Calculations on a free-standing HfO2 slab (parent phase: monoclinic P21/c, orientation: (111), cation layers: 6) (clean surfaces, 2 La substituting for Hf and 1 O vacancy per 49 Å² cell, dopants in the surface cation layer) with r²SCAN on r²SCAN+rVV10 geometries (remark: not checked against measurements) yield an energy of solution of lanthanum from hexagonal La2O3, forming monoclinic HfO2 of -0.791 eV per La and a dopant-induced shift in the vacuum-level step ΔE_vac (dopant side minus far side) of -0.63 eV. With HSE06, we obtain for Sb_Hf in hafnium silicate (HfSiO4) (No. 141) (charge state -2, S = 1/2, approximately D_2d symmetry) (remark: this charge is never the stable one) a total spin population on the Hf atoms of 0.07 electrons, a total spin population on the O atoms of 0.43 electrons, a total spin population on the Sb atoms of 0.48 electrons and a total spin population on the Si atoms of 0.03 electrons. With ωB97M-V//ωB97X-D3(BJ), we obtain for the protolytic ligand substitution of RhF6(g) with (CH3)3CNH2(g) that produces Rh((CH3)3CNH)F5(g) and releases HF(g) an Eckart tunnelling correction κ for the highest-energy TS at 100 °C of 1, an Eckart tunnelling correction κ for the highest-energy TS at 200 °C of 1, an Eckart tunnelling correction κ for the highest-energy TS at 300 °C of 1 and an Eckart tunnelling correction κ for the highest-energy TS at 400 °C of 1. With transition-state theory on HSE06//r²SCAN+rVV10 with r²SCAN+rVV10's prefactor, we obtain for an adsorbed In monomer on Ge(100)-(2×1) with one H at each end of every surface dimer (remark: the same calculation in r2SCAN+rVV10 missed its lab check on barriers; may depend on the cell and k-mesh) a per-path rate constant for hopping in the direction with the second-lowest barrier at 25 °C of 1.9e+08 s⁻¹, a per-path rate constant for hopping in the direction with the second-lowest barrier at 100 °C of 1e+09 s⁻¹, a per-path rate constant for hopping in the direction with the second-lowest barrier at 250 °C of 6.8e+09 s⁻¹ and a per-path rate constant for hopping in the direction with the second-lowest barrier at 400 °C of 2e+10 s⁻¹. Calculations on BAs (F-43m) with Si replacing 1.56% of the B atoms (5.7×10²⁰ cm⁻³) (periodic neutral impurities, r2SCAN lattice of the undoped host, spin-orbit coupling neglected) with HSE06 on r²SCAN geometries (remark: this method missed its lab check) yield a Fermi level position with respect to the valence band edge (E_F − E_v) of 1.959 eV, an optical (conductivity) effective mass of electrons of 0.328 m_0 and an intraband plasma frequency of 1.55 eV. With B3LYP-D4/C-PCM, we obtain for the intermediate in the aqueous cleavage of the Ga-Sb bond of Ga(OH)2(H2O)-SbH2 (a cluster model of GaSb) by acid hydrolysis with H3O⁺ (3 further explicit waters, etchant at 1 mol/L, hydrolysis; at this point: with the bond whole and no new group other than water on the metal) a gallium–antimony separation along the bond to the leaving group of 3.196 Å. With harmonic transition-state theory on optB88-vdW//rev-vdW-DF2, we obtain for the elementary step N2O* → N2* + O* on the Ru(0001) surface precovered by 1.9 chd nm⁻² (1.59 nm² cell, chd: 1,3-cyclohexadiene) (remark: the same calculation in rev-vdW-DF2 missed its lab check on clean surfaces' barriers) a log10 of the rate constant of the forward reaction in s⁻¹ at 200 °C of 12.1, a log10 of the rate constant of the forward reaction in s⁻¹ at 300 °C of 12.3, a log10 of the rate constant of the forward reaction in s⁻¹ at 400 °C of 12.5, a log10 k_b (s⁻¹ per site, unit coverages) at 300 °C of -13.4 and a log10(s_r) at 300 °C, with s_r the reactive sticking coefficient without blocking by the layer of 0.0. With r²SCAN, we obtain for Si on Zr's site next to Si on Zr's site in monoclinic ZrO2 (P21/c) (in its lowest form at each charge) (remark: not checked against measurements) a relaxation volume in charge state 0 of -6.6 Å3, a biaxial strain coefficient of the formation energy, (001) plane, tensile strain positive, charge state q = 0 of 390 meV/% and a dE_f/dε (uniaxial stress ∥ [100], tensile ε > 0, q = 0) of 115 meV/%. Calculations on the Si_Ga substitutional defect near the Al2O3/GaN(0001) interface (interface 1 (Al2O3 on Ga-polar GaN(0001)), 0.9 Å into the GaN) with r²SCAN (remark: one site in one model; shallow levels aren't counted) yield a stable charge state q for E_F anywhere in the GaN band gap of 1 e. With r²SCAN, we obtain for an extra Au atom in amorphous Al2O3 (charge -1, mean over cells' lowest sites) (remark: this method missed its lab check; a learned potential made the glass) a d_min(Au–X), X = any neighbouring atom of 2.57 Å. With optB88-vdW//rev-vdW-DF2, we obtain for the CH2CH2I + O → CH2ICH + OH reaction with all species adsorbed on W(110) (remark: the same calculation in rev-vdW-DF2 missed its lab check; the path's real top is probably higher; only an estimate, as no saddle converged; the top lies below the separated reactants or products) an activation barrier with respect to the separately adsorbed reactants of 0.66 eV. With HSE06-D3(BJ)//r²SCAN+rVV10 with a ωB97M-V cluster correction, we obtain for the etch step (*N)SiF3 + HF(g) + HF(g) → *NH + HF(g) + SiF4(g) (HF breaking the last Si-N back bond, with a second HF as the proton's relay; once the site has reacted with 2 HF; the site also has a dative bond to *NH2) on amorphous Si3N4 substrate covered with NH2 at 4.3 per nm² and NH at 4.3 per nm² (reacting Si initially bonded to three F (1.61, 1.61, 1.63 Å) and two N (1.73, 2.15 Å), breaking the 1.73 Å bond, cell area 1.16 nm²) (remark: not checked against measurements; its edge-sharing tetrahedra may be unusually reactive; one patch of a glass that a learned potential made; one site of one small amorphous model; the by-product is still bonded; the surface is metastable, as it has a lower form) an energy of reaction from infinitely separated reactants to surface-bound products prior to desorption of -1.42 eV and an energy cost of releasing both volatile products from the surface into the gas phase of 1.03 eV.